TiAs2 (C2/m)
functional: r²SCAN
mean interband ε2 from 800 to 2500 nm: 37

Ti2ZnC MAX phase
functional: r²SCAN
mean interband ε2 from 800 to 2500 nm: 29

YSc3 (P63/mmc, hexagonal)
functional: r²SCAN
mean interband ε2 from 800 to 2500 nm: 26

HfTi3Mn4 (P4/mmm)
functional: r²SCAN
mean interband ε2 from 800 to 2500 nm: 21

Zr2CBi (R-3m, rhombohedral)
functional: r²SCAN
mean interband ε2 from 800 to 2500 nm: 28

Sc2Hf3Zn2 (R3m, rhombohedral)
functional: r²SCAN
mean interband ε2 from 800 to 2500 nm: 37

Sc3HfZr4 (Pmm2, orthorhombic)
functional: r²SCAN
mean interband ε2 from 800 to 2500 nm: 32

Sc2Ni2Pt (P4/mbm, tetragonal)
functional: r²SCAN
mean interband ε2 from 800 to 2500 nm: 38

Ba2Nd2Co4O11 (P2/m, monoclinic)
functional: r2SCAN+U
mean interband ε2 from 800 to 2500 nm: 3.2

TiRh5Zn4 (P4/mmm, tetragonal)
functional: r²SCAN
mean interband ε2 from 800 to 2500 nm: 30

Nd2Zn17 (R-3m, rhombohedral)
functional: r²SCAN
mean interband ε2 from 800 to 2500 nm: 46

AgTeSe2 (Pmn21)
functional: r2SCAN+rVV10
mean interband ε2 from 800 to 2500 nm: 6.1

V2AuN (R-3m, rhombohedral)
functional: r²SCAN
mean interband ε2 from 800 to 2500 nm: 42

AgAuZn6 (R-3, rhombohedral)
functional: r²SCAN
mean interband ε2 from 800 to 2500 nm: 34

ordered Ba0.2Ca0.8Pd (P4/mmm, tetragonal)
functional: r²SCAN
mean interband ε2 from 800 to 2500 nm: 39

Sr2PtZn4Ge3 (P-4m2, tetragonal)
functional: r²SCAN
mean interband ε2 from 800 to 2500 nm: 22

Sc3CoB7 (Cmcm, orthorhombic)
functional: r²SCAN
mean interband ε2 from 800 to 2500 nm: 25

YAgAl4Ge2 (R-3m, rhombohedral)
functional: r²SCAN
mean interband ε2 from 800 to 2500 nm: 15

V5MoRu4 (P4/mmm, tetragonal)
functional: r²SCAN
mean interband ε2 from 800 to 2500 nm: 43

DyCuSn (P63mc, hexagonal)
functional: r²SCAN
mean interband ε2 from 800 to 2500 nm: 12

YAgAuSi2 (I-4m2)
functional: r²SCAN
mean interband ε2 from 800 to 2500 nm: 28

Zr2RhIr3Si4 (P-4m2, tetragonal)
functional: r²SCAN
mean interband ε2 from 800 to 2500 nm: 27

CaIrGaAl3 (Pmma, orthorhombic)
functional: r²SCAN
mean interband ε2 from 800 to 2500 nm: 11

ScFe6Ge6 (P6/mmm, hexagonal)
functional: r²SCAN
mean interband ε2 from 800 to 2500 nm: 37